First-principles data

Formula & Space group & System & Theory & Remark & Result \\
\hline
CoPt2 & I41/amd, tetragonal & (001) slab, 17.2 Å slab & HSE06 & doubtful: it includes the strain energy of another functional's geometry & E_surf 2.1 J/m2 \\
Hf3Si2 & P4/mbm & (100) surface, 17.4 Å film & BEEF-vdW & - & workfunction 4.1 eV \\